First-principles data

At the r²SCAN level, the (100) surface of rock-salt PbSe (space group Fm-3m) shows an E_vac − E_VBM of 4.61 eV.
According to r²SCAN, the (01-11) surface plane of Mg2BaN2 (space group P-3m1) has an E_vac − E_VBM of 2.54 eV.
According to r²SCAN, the (100) surface plane of Ta2BaO6 (space group Pbam) has an E_vac − E_VBM of 6.08 eV.
According to r²SCAN, the (100) surface of Na2Ca4(O2)5 (space group P21/c) has an E_vac − E_VBM of 2.65 eV.
According to r²SCAN, the (0001) surface plane of LuRbO2 (space group P63/mmc) has an E_vac − E_VBM of 1.13 eV.
At the r2SCAN+rVV10 level, the (100) surface of NaLi3TiTeSe3 (space group P21) shows an E_vac − E_VBM of 5.75 eV.
According to r2SCAN+rVV10, the (130) surface of Hg3Te2Se (space group Imm2) has an E_vac − E_VBM of 5.23 eV.
According to r²SCAN, the (010) surface plane of V3Bi2K3O12 (space group C2/c) has an E_vac − E_VBM of 5.34 eV.